Q: What does r²SCAN+rVV10 give for Sm3Sc(HO2)(SeO4)4(OH)3·4H2O (P1, triclinic)?
A: The formation energy per atom is -1.6 eV per atom.

Q: What does r²SCAN+rVV10 give for Ti2InO (P63/mmc, hexagonal)?
A: The formation energy per atom is -1.5 eV per atom.

Task: estimate the r2SCAN result for WIr8Tl (I4/mmm, tetragonal).
Answer: formation energy per atom 0.0 eV per atom

Task: estimate the r2SCAN result for Ba16Ga6O (C2, monoclinic).
Answer: formation energy per atom -0.5 eV per atom

Task: estimate the r2SCAN result for Pd8Te (I4/mmm, tetragonal).
Answer: formation energy per atom -0.1 eV per atom

Task: estimate the r2SCAN result for Na6Ca4(O2)(SO4)6 (P1, triclinic).
Answer: formation energy per atom -2.1 eV per atom

Task: estimate the LDA result for Ca7Pt3 (P63mc, hexagonal).
Answer: formation energy per atom -0.7 eV per atom

Q: What does PBEsol give for ThPt3Be2 (P6/mmm, hexagonal)?
A: The formation energy per atom is -0.9 eV per atom.